r2SCAN+rVV10 and r2SCAN gives Ba2NCl (R-3m) a strongest infrared line of 155 cm-1, a strongest infrared line's intensity of 1507 km/mol, a total infrared intensity of 3016 km/mol and a highest polar longitudinal frequency of 421 cm-1.
r2SCAN+rVV10 gives SnGeS3 (P21/c) a rms displacement at 298 K (S, a) of 0.122 Å, a rms displacement at 298 K (S, b) of 0.141 Å and a rms displacement at 298 K (S, c) of 0.114 Å.
r2SCAN+rVV10 predicts that MnAs2S4 (C2/m) (remark: without LO-TO splitting) has a highest zone-center phonon frequency of 375 cm-1.
r²SCAN gives NaScP2S6 (Fdd2) a nearest neighbours (P–S) of 2.02 Å, a nearest neighbours (Sc–S) of 2.59 Å and a nearest neighbours (Na–S) of 2.92 Å.
r2SCAN + SOC predicts that hole carriers in K2B2S7 (C2/c) has a Seebeck coefficient at 900 K (doping 1e+18 per cm³) of 766 μV/K, a Seebeck coefficient at 900 K (doping 1e+19 per cm³) of 568 μV/K, a Seebeck coefficient at 900 K (doping 1e+20 per cm³) of 371 μV/K and a Seebeck coefficient at 900 K (doping 1e+21 per cm³) of 181 μV/K.
r2SCAN+U gives Y2MoO5 (Pnma) (at 300 K) a frequency below which heat is carried (50%) of 81 cm-1 and a frequency below which heat is carried (90%) of 186 cm-1.
r²SCAN predicts that potassium tetraoxorhenate(VII) (I41/a) (remark: without LO-TO splitting) has a highest zone-center phonon frequency of 998 cm-1.
HSE06 + SOC predicts that electrons in BaSi7N10 (Pc) has a Seebeck coefficient at 300 K (doping 1e+18 per cm³) of -473 μV/K, a Seebeck coefficient at 300 K (doping 1e+19 per cm³) of -278 μV/K, a Seebeck coefficient at 300 K (doping 1e+20 per cm³) of -107 μV/K and a Seebeck coefficient at 300 K (doping 1e+21 per cm³) of -20 μV/K.
r2SCAN+U gives Sr2Co(SeO3)3 (P-1) (remark: without LO-TO splitting) a highest zone-center phonon frequency of 840 cm-1.
r²SCAN gives antiperovskite Ca3PN (Pnma) a static dielectric constant of 21.5.
HSE06 + SOC predicts that Zr3Sn2S8 (C2/m) has a undoped conductivity over relaxation time (600 K) of 0.00027 ×10¹⁸ per Ω m s and a undoped conductivity over relaxation time (900 K) of 0.014 ×10¹⁸ per Ω m s.
r2SCAN + SOC gives Sc2SnTe4 (C2/m) (remark: The undoped crystal's own electrons and holes change the coefficient by 10 μV/K or more up to 10¹⁹ per cm³ at 300 K, up to 10²⁰ at 600 K and up to 10²⁰ at 900 K, and the second set's often at heavier doping and lower temperature too. Those values, of which some even have their sign reversed, hang on the gap, and on giving electrons and holes the same relaxation time. r2SCAN usually makes a gap too narrow. HSE06 gives these bands a gap of 0.27 eV) a undoped Seebeck coefficient (third, 300 K) of -31 μV/K, a undoped Seebeck coefficient (third, 600 K) of -55 μV/K and a undoped Seebeck coefficient (third, 900 K) of -54 μV/K.